Calculated properties

DFT-LDA gives cubic Na3AsSe3 (P213) (+2.4% (001) biaxial strain, out-of-plane dimension fixed) (remark: doubtful: the k-points may have missed a band edge, or a crossing of bands) a CBM effective mass of 2.31 m_0.
r2SCAN+D3(BJ) predicts that tetragonal SrPbH4 (P4/nmm) has a CBM effective mass of 0.15 m_0.
r²SCAN predicts that GeZr2O6 (C222) (on the lattice of GeTi2O6) has a CBM effective mass of 0.62 m_0.
GGA-PBE gives α-quartz silicon dioxide (-0.5% equibiaxial strain in (0001)) a CBM effective mass of 0.73 m_0. Experiment gives SiO2 (amorphous) an electron mass of 0.5 m_e (film, tunnelling effective mass, thermally grown thin oxide, Fowler-Nordheim tunnelling).
GGA-PBE gives tetragonal ZrSi5N8 (I-4) (remark: doubtful) a CBM effective mass of 0.44 m_0.
r²SCAN gives cubic cadmium(II) telluride a CBM effective mass of 0.09 m_0. As measured, it has an electron mass of 0.11 m_e (298 K).
RPBE gives LaNbO4 (Cmmm) (on the lattice of YNbO4) a CBM effective mass of 0.80 m_0.
r²SCAN gives PbFCl-type SrFBr (uniaxial strain ε = -1% along [110]) a CBM effective mass of 0.52 m_0.
GGA-PBEsol predicts that Sn3As4 (P-43m) has a CBM effective mass of 0.08 m_0.
GGA-PBEsol predicts that tetragonal LiSbHf2O6 (I-42m) has a CBM effective mass of 0.48 m_0.
GGA-PBE predicts that trigonal GeSi5 (P3m1) has a CBM effective mass of 0.27 m_0.
GGA-PBE predicts that beta-NaFeO2-type magnesium silicon nitride has a CBM effective mass of 0.35 m_0.
GGA-PBE predicts that Y6ScInN8 (C2/m) (+2.25% uniaxial strain along [001], other dimensions held) has a CBM effective mass of 0.26 m_0.
GGA-PBE predicts that tetragonal scandium orthotantalate (I-4m2) has a CBM effective mass of 0.49 m_0.
GGA-PBE predicts that akimotoite (magnesium metasilicate) (R-3) (-3% equibiaxial strain in (0001)) has a CBM effective mass of 0.41 m_0.
GGA-PBEsol gives rhombohedral Sc2In2Al3N7 (R3m) a CBM effective mass of 0.52 m_0.